crystal & system & theory & remark & barrier to permeation (highest point of the easiest path through the glass, relative to the free gas) [eV] & barrier to diffusion (highest point of the easiest path through the glass, relative to the lowest site) [eV] \\
\hline
amorphous Ga₂O₃ network & one triplet O2 molecule, at one cell's bottleneck, in a ring of 6 Ga and 6 O atoms, centred 1.56 Å from the nearest atom of the undisturbed glass, closest contact O to O 2.32 Å & PBE0-D3(BJ) on r2SCAN+rVV10 geometries & not checked against measurements; a learned potential made the glass; bonds of the glass change; the search can miss sites where the gas takes an electron or reacts & 3.39 & 2.60 \\
amorphous Hf₂Si₂O₅N₂ network & one H2 molecule, at one cell's bottleneck, in a ring of 1 Hf, 5 Si, 4 N and 2 O atoms, centred 1.98 Å from the nearest atom of the undisturbed glass, closest contact H to O 2.15 Å & PBE0-D3(BJ) on r2SCAN+rVV10 geometries & not checked against measurements; a learned potential made the glass & 0.80 & 0.85 \\